Calculated properties

Sr5AgO6 (space group C2/m)
functional: MACE-MPA-0 (machine-learned potential)
remark: without LO-TO splitting
top optical phonon: 402 cm⁻¹

Ba3Al2GeSi (space group C2/c)
functional: r²SCAN
mean distance from Al to its 3 nearest neighbours: 2.574 Å

Ta3W3Mo (space group R3m), (11-20) surface, 9.0 Å film
functional: HSE06
density of states within about 0.2 eV of the Fermi level: 0.621 states/eV per atom

Ca<sub>2</sub>CoPt<sub>3</sub>Si<sub>4</sub> (space group P-4m2), point defect Ca<sub>i</sub><sup>0</sup>, simulation box of 30 atoms
functional: r²SCAN
remark: doubtful
net spin moment of the cell: 1.354 μB

HfTi<sub>5</sub>NbN<sub>7</sub> (space group Imm2)
functional: r2SCAN+SOC
remark: doubtful: it includes the strain energy of another functional's geometry
energy of formation: -1.81 eV per atom

Ba<sub>2</sub>Au<sub>3</sub>Sn<sub>4</sub>Ge (space group P-4m2), point defect v<sub>Ba</sub><sup>0</sup>, simulation box of 30 atoms
functional: LDA
density of states within about 0.4 eV of the Fermi level: 0.425 states/eV per atom

InAl7N8 (space group Cm)
functional: r²SCAN
lattice constant a: 10.17 Å
lattice constant b: 6.314 Å
lattice constant c: 7.463 Å

Sn<sub>3</sub>Si<sub>2</sub> (space group Imma)
functional: LDA
energy of formation: 0.14 eV per atom